First-principles data

Compound & Symmetry & Method & Remark & Result \\
\hline
ThMg$_2$C$_2$ & P$\bar{3}$m1 & HSE06+D3 & - & computed band gap 1.6 eV \\
NbSeBr & R3m & r²SCAN+D4 & - & density-of-states mass of the electrons 2.56 mₑ; electrons' least distance to the next band, among the states near their edge 0.53 eV; electron mass in the lightest direction 0.62 mₑ; electron mass in the heaviest direction 0.90 mₑ; electrons' distance to the next band at their edge 0.90 eV; density-of-states mass of the holes 1.16 mₑ \\
ZnInGaTe4 & I-4 & r²SCAN+rVV10 & - & density 5.69 g/cm³; energy above competing phases 4 meV/atom; cohesive energy 2.94 eV/atom \\
YCuSb$_2$ & P4/nmm & r²SCAN+rVV10 & - & density 7.28 g/cm³; energy above competing phases -2 meV/atom; cohesive energy 4.22 eV/atom; states at Fermi level 0.31 per eV per atom \\
Zn$_3$P$_2$F$_2$ & P$\bar{3}$m1 & a learned potential & - & height above the crystal of the lowest other structure that a search finds, as a learned potential alone relaxes both -251 meV per atom \\
GeH$_2$·NH$_3$·H$_2$O & P2$_1$ & DFT-HSE06 & - & computed least direct gap 3.79 eV \\
RbAuSe & Cmcm & the Bethe-Salpeter equation (on r²SCAN's bands) & - & binding energy of the lowest singlet exciton by the Bethe-Salpeter equation 0.399 eV; height of the first bright exciton above the lowest singlet 216 meV \\
HgPO2F2 & P-1 & r²SCAN+rVV10 & without LO-TO splitting & top optical phonon 1245 cm-1 \\
PbCdI4 & P2/m & DFT-r2SCAN & - & mean electron mass within the layers in r2SCAN 0.55 mₑ \\
Sr$_4$SiAs$_4$ & I$\bar{4}$2m & DFT-HSE06 & - & computed band gap 1.3 eV \\
phosphorus oxynitride (PON) & I2$_1$2$_1$2$_1$ & DFT-r2SCAN & - & energy above competing phases -56 meV/atom \\
thallium hafnium chloride (Tl$_2$HfCl$_6$) & R$\bar{3}$ & DFT-HSE06 & - & computed least direct gap 5.17 eV \\
Ba$_2$NiPdH$_5$ & I4mm & DFT-r2SCAN & - & density 6.03 g/cm³; energy above competing phases 70 meV/atom; cohesive energy 3.18 eV/atom; states at Fermi level 0.26 per eV per atom \\
BaZnIn$_3$ & I4mm & DFT-r2SCAN & - & resistivity at 300 K of a square wire 8 nm wide in r2SCAN 36.2 μΩ cm \\
Li2BaCdAs2 & P21/c & the Wannier-Mott model (on r²SCAN's masses and permittivity) & - & radius of the exciton by the Wannier-Mott model 30.2 Å; binding energy of the exciton by the Wannier-Mott model 0.024 eV \\
Li$_3$IBr$_2$ & Cmc2$_1$ & DFT-HSE06 & - & computed band gap 5.6 eV \\